First-principles data

## Ta at the (11-24)[1-100] symmetric tilt grain boundary in hcp Ru, substituting for Ru, 1.55 solute atoms per nm²
r2SCAN meta-GGA results
min. Ta-Ru interatomic distance, d_min: 2.75 angstrom
Bader-analysis charge state of the tantalum solute (negative = electrons gained): 1.38 e
Δδn (normal expansion, relative to clean GB): 0.05 angstrom